Simulation summary

With DFT (PBE), we obtain for CdZnGa4O8 (C2/m, #12) (+1% equibiaxial strain in (001)) a longest distance from Zn to its first shell of neighbours of 2.199 Å and a strain normal to the (001) plane of -0.780 %.
With MACE-MPA-0 (machine-learned potential), we obtain for SnWO5 (Pmn21, #31) a volume of 14.5 Å³ per atom.
Calculations on PdPtGeSi (Pm) (+2% biaxial strain in the (001) plane, other dimensions held) with DFT (PBEsol) yield a density of states within about 0.2 eV of the Fermi level of 0.250 states/eV per atom, an energy relative to the unstrained cell of 13.00 meV/atom and a mean in-plane stress, positive in tension of 6.640 GPa.
Calculations on α-Ta2C (P-3m1, #164) (-2% equibiaxial strain in (0001)) with PW91 (remark: doubtful) yield a mean Fermi velocity of 3.944 10⁵ m/s.